Calculated properties

| Formula | Space group | Functional | Formation energy [eV/atom] |
|---|---|---|---|
| Ti4TaS5 | P-6m2 | PBEsol | -1.47 |